| Compound | Symmetry | System | Method | Remark | Result |
|---|---|---|---|---|---|
| 4H-SiC | #186 | Ir on the Si site (Ir_{Si}), 4H polytype, charge -1, spin 1, on the hexagonal site of Si, about Cs symmetry, nucleus: C with 3 Si at 1.84 Å and 1 Ir at 2.08 Å, 2.08 Å from the atom with the most spin | DFT-HSE06 | the ground state is unsure | isotropic ¹³C hyperfine coupling a 13.0 MHz; axial ¹³C hyperfine coupling b (A∥ = a + 2b) 5.08 MHz; net spin on the atom (in its Voronoi cell) 0.149 electrons; net s spin on the atom (in its PAW sphere) 0.005 electrons; net p spin on the atom (in its PAW sphere) 0.057 electrons |
| C | Fd-3m | Mg on C's site next to Si on C's site, charge -1, spin 1/2, about Cs symmetry, nucleus: C with 4 C at 1.55 to 1.58 Å, 2.56 Å from the atom with the most spin, mean of 2 alike | r²SCAN on HSE06 geometries | in a test radical the isotropic part was over 25% off the all-electron value | isotropic ¹³C hyperfine coupling a 18.5 MHz; axial ¹³C hyperfine coupling b (A∥ = a + 2b) 1.56 MHz |
| baddeleyite-type HfO2 | - | Nb on the Hf site paired with C on the O site (Nb_{Hf}–C_{O}), charge -2, spin 1/2, on the O site with 4 Hf at a mean 2.20 Å, about C1 symmetry, nucleus: C with 1 Nb at 1.99 Å and 3 Hf at 2.15 to 2.20 Å, part of the defect, 1.99 Å from the atom with the most spin | r²SCAN on HSE06 geometries | in a test radical the isotropic part was over 25% off the all-electron value | isotropic ¹³C hyperfine coupling a -12.2 MHz; axial ¹³C hyperfine coupling b (A∥ = a + 2b) -3.03 MHz |